First-principles data

When (cyclopentadienyl)tris(dimethylamido)hafnium adsorbed on a full inhibitor layer of HCOOH (bound by HCOOH + OH* → CHO2* + H2O; 4.1 per nm²) on a-SiO2 (4.1 OH/nm²) (simulation cell cross-section 1.45 nm²) is calculated with r2SCAN+rVV10 (remark: not checked against measurements; one patch of a glass that a learned potential made; the slab has a lower form), the molecular adsorption energy, E(surface + molecule) − E(surface) − E(molecule) is -0.67 eV.